[PET-OMat-S (machine-learned potential)] CuK2ClBr2 in P3m1, #156: lowest optical phonon at the zone centre (negative if imaginary) = -56.30 cm⁻¹
[GGA-PBEsol] GaAlSc4N6 in C2/m, #12, +1.6% biaxial strain in the (001) plane: lowest optical phonon at the zone centre (negative if imaginary) = 47.54 cm⁻¹, mean electronic relative permittivity = 9.516, long-wavelength refractive index (mean over directions) = 3.085
[PET-OMat-S (machine-learned potential)] SnLiCsN2 in P-4m2, #115: lowest optical phonon at the zone centre (negative if imaginary) = 50.29 cm⁻¹
[GGA-PBEsol] Fe3Sn in Fm-3m: lowest optical phonon at the zone centre (negative if imaginary) = 178.7 cm⁻¹
[MACE-MPA-0 (machine-learned potential)] BiSnCuIn in P3m1, #156: lowest optical phonon at the zone centre (negative if imaginary) = 63.83 cm⁻¹
[PET-MAD-S 1.6 (machine-learned potential)] ScInAg2F6 in Fm-3m, #225: lowest optical phonon at the zone centre (negative if imaginary) = -112.1 cm⁻¹
[GFN1-xTB (tight binding)] Ge3Si in P-6m2, -2% uniaxial strain along [0001]: lowest optical phonon at the zone centre (negative if imaginary) = 42.45 cm⁻¹
[MACE-MPA-0+D3(BJ) (machine-learned potential)] Zr2SSe3 in P3m1: lowest optical phonon at the zone centre (negative if imaginary) = 24.33 cm⁻¹
[rigid-ion Morse (force field)] Cr2ZnO4 in Fd-3m, #227, +2.4% biaxial strain in the (001) plane, other dimensions held (remark: not the ground state): lowest optical phonon at the zone centre (negative if imaginary) = 154.3 cm⁻¹
[PET-OMAD-S (machine-learned potential)] wurtzite CdS in P63mc, #186: lowest optical phonon at the zone centre (negative if imaginary) = 41.04 cm⁻¹
[rev-vdW-DF2] 1T-HfSe2 in P-3m1, #164, -4.5% biaxial strain in the (0001) plane, other dimensions held: lowest optical phonon at the zone centre (negative if imaginary) = 109.8 cm⁻¹
[PET-OMat-S (machine-learned potential)] Ta5ZrC6 in P-3m1, #164: lowest optical phonon at the zone centre (negative if imaginary) = 71.78 cm⁻¹
[SevenNet-l3i5 (machine-learned potential)] Na6GeO in P-6m2, #187: lowest optical phonon at the zone centre (negative if imaginary) = -205.4 cm⁻¹
[r²SCAN] Mg4PBr5 in P-62m, #189, on the lattice of Mg4PCl5: lowest optical phonon at the zone centre (negative if imaginary) = 34.22 cm⁻¹
[r²SCAN] Rh3LaSi2 in P6/mmm, #191: lowest optical phonon at the zone centre (negative if imaginary) = 62.02 cm⁻¹
[vdW-DF-cx] MnVTa2 in P2/m, #10: lowest optical phonon at the zone centre (negative if imaginary) = 118.6 cm⁻¹
[GGA-PBEsol] Al3P2As in Imm2, -1.5% uniaxial strain along [001]: lowest optical phonon at the zone centre (negative if imaginary) = 106.0 cm⁻¹, mean electronic relative permittivity = 8.716
[PBE+D3(BJ)] AgBa2Sb in Fm-3m, #225: lowest optical phonon at the zone centre (negative if imaginary) = 61.49 cm⁻¹
[PET-OMat-S (machine-learned potential)] Fe4SbAs in P4mm: lowest optical phonon at the zone centre (negative if imaginary) = 94.78 cm⁻¹
[PET-OMat-S (machine-learned potential)] ordered PdGe0.5Si0.5 in Pm, #6: lowest optical phonon at the zone centre (negative if imaginary) = 69.98 cm⁻¹
[PET-OMat-S (machine-learned potential)] FeAg2GeTe4 in I-42m, #121 (remark: not the ground state): lowest optical phonon at the zone centre (negative if imaginary) = -51.97 cm⁻¹
[PET-MAD-S 1.6 (machine-learned potential)] Ga3AlIn4N7As in Pm, #6: lowest optical phonon at the zone centre (negative if imaginary) = 73.79 cm⁻¹
[GGA-PBEsol] Zr3Sn in Fm-3m, +4.5% uniaxial strain along [111]: lowest optical phonon at the zone centre (negative if imaginary) = 100.0 cm⁻¹
[r²SCAN] Ag2SeBr6 in Fm-3m, #225: lowest optical phonon at the zone centre (negative if imaginary) = -81.91 cm⁻¹
[SevenNet-0 (machine-learned potential)] ordered Hg0.5Zn0.5S in P3m1, #156: lowest optical phonon at the zone centre (negative if imaginary) = 23.42 cm⁻¹
[DFT-LDA] ordered YSc0.5Ga0.5N2 in R-3m, #166, on the lattice of Y2ScInN4: lowest optical phonon at the zone centre (negative if imaginary) = 26.52 cm⁻¹, mean electronic relative permittivity = 10.32
[GGA-PBE] Sn2CuPd in P-3m1, #164: lowest optical phonon at the zone centre (negative if imaginary) = 108.2 cm⁻¹
[GFN1-xTB (tight binding)] rutile TiO2 in P42/mnm, -3% biaxial strain in the (100) plane: lowest optical phonon at the zone centre (negative if imaginary) = -99.15 cm⁻¹
[GGA-PBEsol] zinc-blende InP in F-43m, #216, -2.25% uniaxial strain along [110], other dimensions held: lowest optical phonon at the zone centre (negative if imaginary) = 302.2 cm⁻¹
[SevenNet-0 (machine-learned potential)] Sc2Cd3O6 in R3m, #160: lowest optical phonon at the zone centre (negative if imaginary) = 32.17 cm⁻¹
[MACE-MPA-0 (machine-learned potential)] TiGdO3 in Pm-3m, #221: lowest optical phonon at the zone centre (negative if imaginary) = -95.75 cm⁻¹
[PET-MAD-S 1.6 (machine-learned potential)] ordered Ge0.5Si0.5O2 in Cmmm, #65, +3% uniaxial strain along [010], other dimensions held: lowest optical phonon at the zone centre (negative if imaginary) = 202.0 cm⁻¹